Task: estimate the r2SCAN shifted to the HSE06 gap + spin-orbit coupling result for C12H14BiBr5N2 in P21/c.
Answer: refractive index at long wavelengths 2.04, electronic permittivity 4.17, refractive index at 589 nm 2.46, birefringence at long wavelengths 0.254, birefringence at 589 nm 1.018 and onset of direct absorption at 1 per μm 2.06 eV

Task: estimate the r2SCAN+U shifted to the HSE06 gap result for cobalt dititanate (CoTi2O5) in C2/c, monoclinic.
Answer: refractive index at long wavelengths 2.30, electronic permittivity 5.27, refractive index at 589 nm 2.40, birefringence at long wavelengths 0.073, birefringence at 589 nm 0.083 and Abbe number 16